Crystal & Space group & Case & Method & ΔE$_{PBE}$ vs. competing-phase mixture [meV atom⁻¹] \\
\hline
SrGeS$_2$ & P2$_1$/m & compare: mixture & PBE against the same mixture & 13 \\